First-principles data

| formula | space group | system | theory | result |
|---|---|---|---|---|
| In2Ga2P3As | R3m | (11-20) surface, 6.1 Å thin film | GGA-PBE | surface energy 0.6 J/m² |
| In2AsSb | P3m1 | (11-20) surface, 4.5 Å thin film | GGA-PBE | mean distance to the nearest neighbour 2.671 Å; distance between the film's outermost nuclei 3.112 Å; shortest distance between two atoms 2.621 Å |
| InGa3Se2S2 | Pm | free-standing 2D crystal, N = 2 layers | GGA-PBE | ionization energy 5.5 eV |
| InAlSb2 | P-4m2 | - | SevenNet-0 (machine-learned potential) | highest zone-centre vibration of the computed cell 284.1 cm⁻¹ |